Crystal & Symmetry & Functional & Remark & Magnetic moment [μ_B/atom] & experimental value \\
\hline
Y2PaRu & Pnma & r²SCAN & - & 0.27 & - \\
ordered Hg0.5Cd0.5 & P63/mmc & r2SCAN+rVV10 & - & 0.00 & - \\
CoAl3O6 & R-3 & r²SCAN & - & 0.00 & - \\
TiNbTc & P3m1 & r²SCAN & - & 0.00 & - \\
LiSrCaAlSbSe2 & R-3m & r²SCAN & - & 0.00 & - \\
NaSbSe2 & C2/c & r2SCAN+rVV10 & - & 0.00 & - \\
CuSbTe & P1 & r²SCAN & - & 0.00 & - \\
Gd5Rh11 & F-43m & r²SCAN & the magnetic order is undecided & 2.17 & - \\
Ti4S5 & P63/mmc & r2SCAN+rVV10 & the magnetic order is undecided & 0.00 & - \\
BaLa3Ga4 & P21/m & r2SCAN+rVV10 & - & 0.00 & - \\
Ag47RhS24 & Amm2 & r2SCANh & - & 0.00 & - \\
Ba2Pd6Si & R-3m & r²SCAN & - & 0.00 & - \\
Mn20Co59 & I-4 & r²SCAN & - & 2.28 & - \\
Be5TiN4 & Pnnm & r²SCAN & - & 0.00 & - \\
CaAgBi2 & P4/nmm & r2SCAN+rVV10 & - & 0.00 & - \\
Ge3Si3AsN7 & P31c & HSE06 & - & 0.00 & - \\
Li10Mg4MoN8 & I-4m2 & HSEsol & - & 0.00 & - \\
Ni5PtO8 & P4332 & r²SCAN & - & 0.00 & - \\
Ti3Cu2C2 & R-3m & r²SCAN & - & 0.00 & - \\
Cs2MgHg2S4 & Ibam & r2SCAN+rVV10 & - & 0.00 & - \\
Cu3S2 & Ia-3 & r²SCAN & - & 0.00 & - \\
TiBe8Ge7P16 & P-4 & r2SCANh & - & 0.00 & - \\
rubidium tetrathiotungstate (Rb2WS4) & P21/m & HSE06+D3 & - & 0.00 & - \\
Cs3VO3(O2) & Cm & r²SCAN & - & 0.00 & - \\
tricobalt boride (Co3B) & Pnma & r²SCAN & - & 1.06 & saturation moment per atom 0.84 μB (printed per 3d atom) \\
MnTa12Mo11O48 & Fmmm & r2SCAN+U & the magnetic order is undecided & 0.01 & - \\
Sc3Ti3BTe2 & P-62m & r²SCAN & - & 0.00 & - \\
BaNiGaO & P4/nmm & r²SCAN & - & 0.00 & - \\
La9O9(O3)(O2)4 & Cm & r²SCAN & - & 0.00 & - \\
Ta3Au & P4mm & r²SCAN & - & 0.00 & - \\
tungsten digermanide (WGe2) & C2/m & r²SCAN & - & 0.00 & - \\
AgMg19Ge20N40 & P1 & r²SCAN & the magnetic order is undecided & 0.01 & - \\